Calculated properties

We ran HSE06 on ScLiHfSe4 (Imma) and found that its calculated band-gap energy is 1.6 eV.

We ran PBEsol on Tl2HgSnTe4 (100) (I-42m) (4.2 Å thick) and found that its calculated band-gap energy is 0.4 eV.

When CaIr2O6 (11-20) (P-31m) (7.9 Å thick) is calculated with HSE06, the calculated band-gap energy is 0.6 eV.

We ran HSE12+SOC on Y2PbTe4 (C2/m) and found that its calculated band-gap energy is 1.0 eV.

We ran PBEsol on a (110) slab of MgPd2Cu (about 11 Å thick, with manganese in place of the outermost copper) and found that its calculated band-gap energy is 0.0 eV.

When Rb2CuAuI6 (I4/mmm) is calculated with HSE06, the calculated band-gap energy is 1.5 eV.

When Ca6SnSiO2 (Fm-3m) is calculated with M06-SX, the calculated band-gap energy is 0.5 eV.

When SnGe4Se4Te (11-20) (R3m) (4.0 Å thick) is calculated with HSE06, the calculated band-gap energy is 1.5 eV.